GGA-PBEsol gives S2 Sc3 Se1 in Immm, no. 71 a magnetic moment of 0.0 μB/atom. r²SCAN gives AgHgSeF in Pmma a density of 7.81 g/cm³, an energy above competing phases of 30 meV/atom and a cohesive energy of 2.42 eV/atom. r²SCAN+rVV10 predicts that half-Heusler ScAuSn has a bulk modulus of 105 GPa. spin-polarised G₀W₀@r²SCAN (with r²SCAN+U's spin-orbit coupling added) gives Ca1 Cu3 O12 Sn4 in Im-3, no. 204 (start: r²SCAN) a band gap by G0W0 from r2SCAN with spin-orbit coupling of 3.02 eV, a splitting of the conduction edge between the spins by G0W0 from r2SCAN with spin-orbit coupling of 0.09 eV and a margin from the conduction edge up to the lowest empty d level by G0W0 from r2SCAN with spin-orbit coupling of 0.67 eV. r²SCAN+rVV10 gives As1 Bi1 Cd1 in P1, no. 1 a volume of 26 Å³/atom. Meep, on r²SCAN predicts that FeCo3Al2 in P4/mmm has a contrast of the mask's dense lines of 97.0 % and a mask's difference in best focus between two pitches of 5.8 nm. r²SCAN predicts that the O1 Sc1 Ti1(10-11) surface in P-3m1, no. 164 has a surface energy of 1.5 J/m2. r²SCAN predicts that P2 Sr1 in P2_1/c, no. 14 has a lattice thermal conductivity in its best direction at 300 K by the Boltzmann equation in r2SCAN of 1.63 W/(m K). Boltzmann equation in r²SCAN predicts that hexagonal Li2O2 has a share of the lattice thermal conductivity that is tunnelling between modes at 300 K by the Boltzmann equation in r2SCAN of 8.07 %, a ratio of the best direction's lattice thermal conductivity to the worst's at 300 K by the Boltzmann equation in r2SCAN of 1.28, a lattice thermal conductivity in its worst direction at 300 K by the Boltzmann equation in r2SCAN of 5.70 W/(m K), a mean width of the phonons, as a share of their frequency, at 300 K by the Boltzmann equation in r2SCAN of 3.98 % and a mean lattice thermal conductivity at 300 K by the Boltzmann equation in r2SCAN of 6.75 W/(m K). HSE06 gives CaMgSiO4 olivine (temperature: 300) a lattice thermal conductivity in its best direction at 300 K by the Boltzmann equation in HSE06 of 6.75 W/(m K), a mean lattice thermal conductivity with one isotope of each element at 300 K by the Boltzmann equation in HSE06 of 6.05 W/(m K), a share of the heat-carrying phonons' scattering that is by four-phonon collisions at 300 K by the Boltzmann equation in HSE06 of 6.0 %, a free path beyond which half of the heat is carried at 300 K by the Boltzmann equation in HSE06 of 22.6 nm, a lattice thermal conductivity along a at 300 K by the Boltzmann equation in HSE06 of 4.42 W/(m K) and a lattice thermal conductivity along b at 300 K by the Boltzmann equation in HSE06 of 6.73 W/(m K). Experimentally, CaMgSiO4 (Pnma) has a thermal conductivity of 3.19 W/(m K) (monticellite, 298 K). r²SCAN predicts that the Nb1 O5 V1(011) surface in Pnma, no. 62 has a surface energy of 0.5 J/m2. r²SCAN predicts that Os1 Pt3 Sc4 in Im-3m, no. 229 has a bulk modulus of 161 GPa.